PBEsol on r2SCAN+rVV10 geometries gives an anatase TiO₂ supercell of 16 formula units with 1 Zn and 2 Sb substituting for Ti (relaxed to zero stress, lowest-energy configuration sampled, SG C2, axes as in ideal anatase, a ≤ b) (remark: not checked against measurements) a mean Z*aa(Sb) of 5.94 e, a mean Sb BEC along b of 5.94 e, a ⟨Z*cc⟩ of Sb of 4.90 e, a mean Z*aa(Ti) of 6.11 e, a mean Ti BEC along b of 6.11 e and a ⟨Z*cc⟩ of Ti of 5.51 e.